formula & space group & case & theory & remark & result \\
\hline
a-InGaZnO4 with OH coverage of 6.9 nm⁻² & - & C atom (in a molecule with no bond to the surface; bonded to 3 C and Ru; one of 2 alike) of intact adsorbed Ru(EtCp)2, coverage 0.86 per nm² & PBEsol ΔSCF on r2SCAN+rVV10 geometries & not checked against measurements; one small patch, and a learned potential made the glass; the surface is metastable, as it has a lower form & core-level C 1s binding-energy shift (relative to C bonded to 3 C and Ru in gaseous Ru(EtCp)2) -0.48 eV \\
Si-Cl bond scission (SiO2 with Cl residue, cluster model: Si(OSiH3)2(OH)-Cl, etchant: HF2⁻, solvent: water) & - & 3 further explicit waters, etchant at 1 mol/L, direct path with no adduct & PBE0-D3(BJ)/SMD//B3LYP-D4 & this method missed its lab check; the change with temperature is unreliable & lg(k/s⁻¹) per bond from Eyring theory at 80 °C and c(etchant) = 1 mol/L 4.6 \\
polar orthorhombic (Pca21) Hf0.5Zr0.5O2 with Ti on 6.25% of the cation sites & - & (001) film at +3% biaxial strain, one quasi-random Hf15Zr15Ti2O64 cell & r2SCAN+rVV10 & not checked against measurements & lattice parameter a 5.400 Å; lattice parameter b 5.169 Å; c lattice parameter 4.981 Å \\
IrAl intermetallic & #221 & freestanding 0.96-nm-diameter nanowire oriented along the [111] direction, 28 atoms per repeat, as Al14Ir14 & RPBE on rescaled r2SCAN geometries & this method missed its lab check on elements' work functions & work function 4.73 eV \\
single gas-phase pair of neutral F and Mn atoms & - & lowest electronic state found, relative to the separate atoms & scalar-relativistic ωB97M-V & not checked against measurements & interaction energy at a separation of 0.9 Å 48.75 eV; interaction energy at a separation of 1 Å 29.69 eV; interaction energy at a separation of 1.1 Å 16.93 eV; interaction energy at a separation of 1.2 Å 7.954 eV; interaction energy at a separation of 1.3 Å 2.448 eV; interaction energy at a separation of 1.4 Å -0.816 eV \\
Ti2Ni-type Hf2Co & - & r2SCAN structure & r2SCAN + spin-orbit coupling + Boltzmann transport with a constant mean free path & the same calculation in r2SCAN missed its lab check & apparent carrier concentration from the magnitude of the mean Hall coefficient at 295 K 7.21 ×10²² cm⁻³; Hall mobility at 295 K normalized to a 1 nm mean free path 0.329 cm2/V·s \\
β-Si3N4 & - & rhenium on the silicon site, net spin 2 μB at charge -5 and 1 μB at charge -6 & HSE06 & an unsure charge correction; such barriers missed their lab check, and real ones can be far lower & classical electron-capture energy barrier from the crossing of the configuration-coordinate curves, initial charge -5 0.09 eV; Marcus electron-capture barrier, q = -5 0.09 eV \\
rutile (TiO2) & - & erbium on the titanium site & r2SCAN & - & d_min(Er–O), q = +1 2.10 Å; distance of the Er atom from the lattice site, charge +1 0.49 Å \\
otherwise H-passivated Si(001)-(2×1) surface & - & band of the antisymmetric Ge-H stretch of GeH3 bonded to Ge (2 modes per cell) at the reacting site before the step GeH3* → GeH* + H2(g) (at the two atoms of one dimer (Ge-GeH3 and Ge-H)), 2.4 nm² cell & r2SCAN+rVV10 & not checked against measurements; this method's intensities are noisy on Si and Ge, and weak ones by twofold or more & integrated IR absorption intensity per cell, polarised along the surface normal 6.6 km/mol \\
zinc oxide ZnO & - & complex of copper on the zinc site and a missing zinc atom, charge -2, spin 1/2, about Cs symmetry, nucleus: O with 4 Zn at 1.96 to 1.99 Å, 4.87 Å from the atom with the most spin, mean of 2 alike & DD-PBE0 on HSE06 geometries & - & isotropic part of the ¹⁷O hyperfine tensor -1.21 MHz; anisotropic part b of the ¹⁷O hyperfine interaction (A∥ = a_iso + 2b) -0.40 MHz; Voronoi atomic spin population ρ 0.002 electrons \\
the gas-phase dissociation GeMe3(OPh) → GeMe2(OPh) + CH3 & - & - & B2GP-PLYP-D3(BJ)//ωB97X-D3(BJ) & not checked against measurements & bond dissociation energy at 0 K 3.38 eV \\
amorphous SiO2 with 4.1 Si-CH3 per nm² & - & HfCl4 adsorbed, 1.45 nm² cell & r2SCAN+rVV10 & one patch of a glass that a learned potential made; the slab may have a lower form & adsorption-induced dipole moment per cell, positive if its positive end points away from the surface -0.88 e Å; zero-point vibrational energy correction to E_ads 0.01 eV; harmonic-limit adsorption entropy at 250 °C, 1 bar -170 J/(mol K) \\